Simulation summary

| crystal | symmetry | theory | result |
|---|---|---|---|
| Ru₂TiAl | P4/mmm, #123 | r²SCAN | ε1 at 633 nm 18; ε2 at 633 nm 16 |
| Co₂Te₃O₇(SeO₃) | Pnma, #62 | r²SCAN+U shifted to the HSE06 gap | a-axis refractive index at 589 nm 2.15; b-axis refractive index at 589 nm 2.22; refractive index at 589 nm for light polarized along c 2.07 |
| C₃H₈S₂ | P2₁/c, #14 | r²SCAN+rVV10 | volume per atom 10.1 A^3/atom |
| NaInThCl₆ | P-31c, #163 | r²SCAN+rVV10 | formation energy from the elements -2.09 eV/atom |
| Pb₃EuI₈ | R-3m, #166 | r²SCAN+rVV10 | minimum Eu–I interatomic distance 3.23 Å; minimum Pb–I interatomic distance 3.24 Å |
| V₂Pd₈As | Immm, #71 | r²SCAN | magnetic moment 0.00 μB/atom |
| YScAsSe | R3m | r²SCAN | interband part of Im ε(ω) at a photon energy of 3 eV 7.9; interband part of Im ε(ω) at a photon energy of 5 eV 8.3 |
| C₁₄H₂₈Cu₂O₂₀ | P-1, #2 | HSE06 | computed VBM–CBM gap 3.32 eV |
| ScAuAl | P-62m, #189 | r²SCAN | interband part of Im ε(ω) at a photon energy of 0.5 eV 14; interband part of Im ε(ω) at a photon energy of 0.75 eV 21; interband part of Im ε(ω) at a photon energy of 1 eV 31; interband part of Im ε(ω) at a photon energy of 1.25 eV 42; interband part of Im ε(ω) at a photon energy of 1.5 eV 29; interband part of Im ε(ω) at a photon energy of 2 eV 19 |
| MgNi₄CoO₈ | P-1, #2 | r²SCAN+U | rate of change of the band gap with pressure -13.5 meV/GPa; computed ∂Eg/∂(ln V) 2.07 eV; computed change in the smallest direct energy gap per unit volumetric strain 4.11 eV; logarithmic derivative of the magnetic moment with respect to volume 0.31; bulk modulus under hydrostatic loading 154 GPa |
| BaAl2(CO3)2(OH)4·3H2O | P-1 | r²SCAN+rVV10 | volume per atom 8.8 A^3/atom |
| Sc₆GaAs₂S₃ | C2/m, #12 | r²SCAN | absorption cross section per unit volume of a small sphere in water from 400 to 700 nm 19 μm²/μm³; absorption cross section per unit volume of a small sphere in water from 700 to 1350 nm 9.4 μm²/μm³ |
| AlNpF6 | Fm-3m | r²SCAN | minimum Al–F interatomic distance 1.81 Å; minimum Np–F interatomic distance 2.31 Å |
| Bi2SbTe3 | P-3m1 | r²SCAN+rVV10 | formation energy from the elements -0.17 eV/atom |
| BaGa₂Sb₂O₇ | R32, #155 | r²SCAN shifted to the HSE06 gap | direct-transition absorption onset at α = 1 × 10⁴ cm⁻¹ 4.65 eV; computed absorption onset relative to the band gap 0.27 eV; direct-transition absorption onset at α = 10 × 10⁴ cm⁻¹ 4.66 eV; direct optical absorption coefficient α at λ = 589 nm 0.00 per μm; limiting efficiency of a 0.5-micrometre-thick solar cell based on the direct absorption spectrum 0.0 % |
| Ba2CuGaS4 | P21/m | r²SCAN | C44 24.2 GPa; C55 40.9 GPa; C66 20.2 GPa; C15 -10.1 GPa; C25 4.3 GPa; C35 3.3 GPa |
| CaMgRh | Pnma | r²SCAN | L* (CIELAB colour) 81; a* value 1; b* 2; colour coordinate C* (CIELAB) 2 |
| CaPa(PO₄)₂ | P-1, #2 | r²SCAN | Pa 6d orbital occupancy per atom 1.4; VBM-referenced center of mass of the occupied Pa 6d partial DOS -6.90 eV; Pa 5f orbital occupancy per atom 1.6; VBM-referenced center of mass of the occupied Pa 5f partial DOS -1.94 eV; P 3p orbital occupancy per atom 1.0; VBM-referenced center of mass of the occupied P 3p partial DOS -8.00 eV |
| Sc4Ag3Zn | P4/mmm | r²SCAN | formation energy from the elements -0.30 eV/atom |
| Ca₂Nb₂O₇ | Fd-3m, #227 | r²SCAN | electric field gradient Vzz at Ca -9.08 ×10²¹ V/m²; η of the EFG at Ca 0.00; abs(CQ) for Ca 8.96 MHz; highest-frequency Ca NQR line 1.92 MHz; electric field gradient Vzz at Nb 2.72 ×10²¹ V/m²; η of the EFG at Nb 0.00 |
| Mn3Bi2Se2 | C2/m | r²SCAN | minimum Mn–Se interatomic distance 2.46 Å; minimum Mn–Bi interatomic distance 2.95 Å |
| CaPt₂Au₄ | I4/mmm, #139 | r²SCAN | average interband ε₂ between 800 and 2500 nm 39 |
| La₆ScMg₅ | Cmmm, #65 | r²SCAN | plasma frequency 2.38 eV; Fermi velocity vF (rms) 2.57 ×10⁵ m/s; bulk resistivity × electron mean free path 23.9 ×10⁻¹⁶ Ω m²; ωp,min 2.34 eV; largest principal plasma frequency 2.41 eV; resistivity–mean free path product along the best axis 23.0 ×10⁻¹⁶ Ω m² |
| Co₃NiPt₄ | I4/mmm, #139 | r²SCAN | L* (CIELAB colour) 84; a* value 1; b* 0.00; colour coordinate C* (CIELAB) 1 |